We ran PBEsol on wurtzite magnesium monoxide [P6_3mc] and found that its density is 2.814 g/cm³, its mean distance to the nearest neighbour is 1.978 Å, its lattice constant a is 3.308 Å, its lattice constant c is 5.020 Å and its mean distance from the Mg site to its 4 nearest neighbours is 1.982 Å. As measured, MgO (periclase, Fm-3m) has a density of 3.6 g/cm³ (298 K).
When Zr3W3Zn4 [Amm2] is calculated with PBE, the density is 10.51 g/cm³, the mean distance to the nearest neighbour is 2.539 Å, the lattice constant a is 3.562 Å, the lattice constant b is 9.809 Å, the lattice constant c is 9.834 Å and the mean distance from the Zr site to its 6 nearest neighbours is 2.747 Å.
We ran PBE+D3(BJ) on TiS2 (titanium disulphide) [P-3m1] and found that its density is 3.460 g/cm³, its mean distance to the nearest neighbour is 2.408 Å, its lattice constant a is 3.356 Å, its lattice constant c is 5.508 Å and its mean distance from the S site to its 3 nearest neighbours is 2.408 Å. In experiments on it, the density is 3.22 g/cm³ (hexagonal) and a = 3.407, c = 5.695 Å (C6, 298 K, Ti1+xS2, x near 0).
We ran PBE+D3(BJ) on 1T-niobium(IV) selenide and found that its density is 6.722 g/cm³, its mean distance to the nearest neighbour is 2.596 Å, its lattice constant a is 3.425 Å, its lattice constant c is 6.101 Å and its mean distance from the Se site to its 3 nearest neighbours is 2.596 Å. In the lab, it shows a = 3.53, c = 6.29 Å (1T). In the lab, NbSe2 (P63/mmc) shows a density of 6.3 g/cm³.
When Cd2MnZnTe4 [Cm] is calculated with PBE, the density is 5.320 g/cm³, the mean distance to the nearest neighbour is 2.741 Å, the lattice constant a is 15.08 Å, the lattice constant b is 4.556 Å, the lattice constant c is 7.893 Å and the β of the conventional cell is 99.97 °.
We ran PBEsol on BaSnZrTiO6 [F-43m] and found that its density is 6.167 g/cm³, its mean distance to the nearest neighbour is 2.155 Å, its lattice constant a is 8.087 Å and its mean distance from the Sn site to its 12 nearest neighbours is 2.860 Å.
We ran r2SCAN on eta2-AlCu and found that its density is 5.496 g/cm³, its mean distance to the nearest neighbour is 2.449 Å, its lattice constant a is 11.97 Å, its lattice constant b is 4.059 Å, its lattice constant c is 6.846 Å and its β of the conventional cell is 124.7 °. When it is measured, the density is 5.31 g/cm³ (η).
When VCoSi [F-43m] (-2% biaxial strain in the (001) plane) is calculated with PBEsol, the density is 6.086 g/cm³, the mean distance to the nearest neighbour is 2.304 Å, the shortest distance from Si to its first shell of neighbours is 2.304 Å, the longest distance from Si to its first shell of neighbours is 2.304 Å and the strain normal to the (001) plane is 1.718 %.
When t-zirconium(IV) oxide is calculated with PBEsol, the density is 6.145 g/cm³, the mean distance to the nearest neighbour is 2.077 Å, the lattice constant a is 3.587 Å, the lattice constant c is 5.176 Å and the mean distance from the Zr site to its 4 nearest neighbours is 2.077 Å. When it is measured, the density is 6.1 g/cm³ (tetragonal, theoretical density) and a = 5.11 Å (tetragonal, face-centred fluorite-type cell).
When Hf3S4Se2 [P-3m1] (P-3m1 atomic arrangement with 17% mixed pairs) is calculated with PBE+D3(BJ), the density is 6.762 g/cm³, the mean distance to the nearest neighbour is 2.584 Å, the lattice constant a is 3.642 Å and the lattice constant c is 17.56 Å.
When CoCuInAl [P4mm] is calculated with PBE, the density is 7.609 g/cm³, the mean distance to the nearest neighbour is 2.567 Å, the lattice constant a is 3.005 Å, the lattice constant c is 6.389 Å and the mean distance from the Co site to its 13 nearest neighbours is 2.740 Å.
When YIn2GaN4 [I4/mmm] is calculated with PBE, the density is 7.196 g/cm³, the mean distance to the nearest neighbour is 2.183 Å, the lattice constant a is 4.789 Å, the lattice constant c is 8.942 Å and the mean distance from the In site to its 6 nearest neighbours is 2.347 Å.